Formula	Case	Method	Remark	Result
Ti diffusion along the Σ11 (332)[1-10] symmetric tilt grain boundary in bcc Mo	-	PBEsol	the same calculation in r2SCAN missed its lab check	energy of the substitutional Ti above the most stable state of Ti there 0.00 eV; energy of the pair of substitutional Ti and a vacancy on Mo sites above the most stable state of Ti there 1.74 eV; energy of the Ti interstitial or interstitialcy above the most stable state of Ti there 2.20 eV
Ti diffusion along the coincidence interface of Ru(0001) with Al-terminated α-Al2O3(0001)	matched at 3:1 surface cells, rotated by 30°, Al2O3 strained by -1.6% and -1.6%	RPBE	the same calculation in r2SCAN missed its lab check; an idealized interface; the cell's two interfaces act on each other across the thin layer	energy of the substitutional Ti above the most stable state of Ti there 0.00 eV; energy of the pair of substitutional Ti and a vacancy on Ru sites above the most stable state of Ti there 0.93 eV; energy of the Ti interstitial or interstitialcy above the most stable state of Ti there 2.62 eV